Computed values

When tetragonal SrCuO2 (uniaxial strain ∥ [110]: +3.6%, transverse dimensions constant) is calculated with AM05, the DOS near EF (about ±0.2 eV) is 0.190 states/eV per atom and the mean carrier speed at the Fermi energy is 6.486 10⁵ m/s.